Computed values

Crystal	Symmetry	Theory	V/N [Å³/atom]
hexagonal antiperovskite Ba3NSb	P63/mmc	RPBE	36.0
zinc metagermanate	C2/c, #15	DFT (PBE)	12.6